Simulation summary

## Co4GaSe8 (001) in F-43m, No. 216, 15.0 Å film
r2SCAN+rVV10 results
work function Φ: 5.38 eV

## NiCuSn6 (11-20) in R-3, No. 148, 9.3 Å film
MGGAC results
work function Φ: 4.57 eV

## WAg in Cmme, (100) surface, 6.3 Å film
v2-sregTM results
work function Φ: 4.20 eV

## alpha-RhBi2 (001), 9.3 Å film
r2SCAN+D3(BJ)-ATM results
work function Φ: 4.38 eV

## ZrRuAl in P-62m, (10-10) surface, 21.0 Å film
r2SCAN+SOC results
work function Φ: 3.90 eV

## RuIrCuAl (110) in P4mm, No. 99, 6.1 Å film
hybrid DFT (HSE06) results
work function Φ: 4.83 eV

## Y3RhPd2Sn3 (10-10) in P-62m, No. 189, 19.5 Å film
mBEEF results
work function Φ: 3.27 eV

## MgSnAt4, neutral tin vacancy (VSn) in a sheet, 36-atom cell
r2SCAN+rVV10 results
work function Φ: 5.65 eV

## HfIrCoAl (110) in F-43m, No. 216, 4.3 Å film
hybrid DFT (HSE06) results
remark: doubtful
work function Φ: 3.97 eV

## CoPdSb2 (10-10) in P-3m1, No. 164, 17.1 Å film
HISS results
work function Φ: 4.81 eV

## TaAs2 (tantalum diarsenide), (101) thin film, about 10 Å thick, with Si for the outermost As
DFT (PBEsol) results
work function Φ: 4.87 eV

## RuNiAl in Cmcm, (001) surface, 9.4 Å film
DFT (r2SCAN) results
work function Φ: 4.68 eV

## Y2InN (110) in Cmcm, No. 63, 10.3 Å film
r2SCAN+SOC results
work function Φ: 3.06 eV

## SrPdSb (100) in I4_1md, No. 109, 11.2 Å film
DFT-LDA results
work function Φ: 3.71 eV

## Rh2AgSn4 in R-3m, (10-11) surface, 3.6 Å film
TM results
work function Φ: 4.27 eV

## NiNb2S4Se2, Te substituting for S (next to 3 Nb) in a sheet, 1 in 12
HISS results
remark: doubtful
work function Φ: 5.49 eV